Simulation summary

| Crystal | Symmetry | System | Theory | m_e* [m_e] |
|---|---|---|---|---|
| WSSe | P-3m1 | free-standing 2D crystal, 1L | optB88-vdW | 0.39 |